First-principles data

At the ωB97X-D3(BJ) level, the product complex of the gas-phase ligand exchange Cu(iPr-amd) + Al(C2H5)3 → Cu(C2H5) + Al(iPr-amd)(C2H5)2 (singlet; iPr-amd: N,N'-diisopropylacetamidinate) shows a length of the Cu–N bond that is cleaved in the reaction of 3.39 Å, a Mayer bond order (MBO) of the Cu–N bond cleaved during the reaction of 0.00, a length of the Al–C bond that is cleaved in the reaction of 3.93 Å, a Mayer bond order (MBO) of the Al–C bond cleaved during the reaction of 0.00, a r(Cu–C) for the bond made in the reaction of 1.93 Å and a Mayer bond order (MBO) of the Cu–C bond created during the reaction of 1.01.